{"compound": "V2Pd", "space_group": "Fd-3m", "method": "DFT (PBEsol)", "remark": "doubtful", "total EPC strength λ": 1.014, "electron MFP at 300 K [nm]": 1.405}
{"compound": "LaCu4Ga", "space_group": "Cmmm", "method": "r2SCAN meta-GGA", "total EPC strength λ": 0.430, "electron MFP at 300 K [nm]": 6.210}
{"compound": "ordered Ta₀.₂₅Nb₀.₇₅Mo", "space_group": "Pmmm", "method": "r2SCAN meta-GGA", "total EPC strength λ": 0.283, "electron MFP at 300 K [nm]": 14.96}
{"compound": "Zr₂Mo", "space_group": "C2/m", "system": "on the lattice of Ti2Mo", "method": "DFT (PBEsol)", "total EPC strength λ": 1.239, "electron MFP at 300 K [nm]": 2.668}